First-principles data

When RbLiHgTe2 (I-4m2) is calculated with r2SCAN, the hole conductivity effective mass (directional harmonic mean) is 0.292 m₀.

When Cd2Mg4S5O (#8) is calculated with r2SCAN, the mean high-frequency relative permittivity is 4.326 and the long-wavelength refractive index n_∞ averaged over polarisation directions is 2.080.

We ran HSEsol on TaSi2C3 (#156) (-1% uniaxial strain along [0001]) and found that its electronic DOS in a window of about ±0.2 eV centered on the Fermi energy is 0.258 states/eV per atom, its elastic strain energy is 1.563 meV per atom and its axial stress under uniaxial loading (tensile positive) is -4.429 GPa.

We ran HSE06 on AgNa2YCl6 (#146) and found that its computed lowest direct bandgap is 5.434 eV.

When ZrPd6Pt2 (#71) is calculated with r2SCAN, the electronic DOS in a window of about ±0.4 eV centered on the Fermi energy is 0.826 states/eV per atom, the highest Γ-point phonon frequency of the simulation cell is 198.6 cm^-1 and the enthalpy of mixing ΔH_mix from the I4/mmm end members ZrPt8 and ZrPd8 is -6.311 meV per atom.

When Pb3SnTe4 (#123) is calculated with GW (G₀W₀@r2SCAN), the computed lowest direct bandgap is 0.660 eV.

We ran PBEsol on Hf4BN3 (#221) (remark: without LO-TO splitting) and found that its highest phonon wavenumber at q = 0 (without LO–TO splitting) is 625 cm^-1.

We ran r2SCAN+rVV10 on HgGa4Bi4Se (R3m) (remark: doubtful: it includes the strain energy of another functional's geometry) and found that its formation enthalpy is -0.05 eV/atom.

We ran r2SCAN+SOC on TaAs (#109) (remark: doubtful: it includes the strain energy of another functional's geometry) and found that its formation enthalpy is -0.63 eV/atom.

When LaPdSi (#187) (-2.4% uniaxial strain along [1-100]) is calculated with HISS+SOC, the electronic DOS in a window of about ±0.2 eV centered on the Fermi energy is 0.465 states/eV per atom, the mean carrier speed at the Fermi energy is 5.962 10⁵ m/s, the elastic strain energy is 3.495 meV per atom and the axial stress under uniaxial loading (tensile positive) is -1.996 GPa.

We ran PBEsol on HfTa2O7 (#205) and found that its volume is 19.5 Å3/atom.

We ran rev-vdW-DF2 on CaBiS2Br (#12) and found that its lowest optical phonon frequency at Γ (imaginary shown as negative) is 33.65 cm^-1, its lattice thermal conductivity at 300 K, averaged over x, y and z is 1.691 W/(m K) and its mean phonon thermal conductivity κ_ph at 300 K, excluding phonon-isotope scattering is 1.699 W/(m K).